Simulation summary

zinc-blende AlAs (F-43m, No. 216), (110) surface, 12.2 Å film by r2SCAN+rVV10 -> ionization energy 5.64 eV; vs measured: AlAs (F-43m): ionisation energy = 6 eV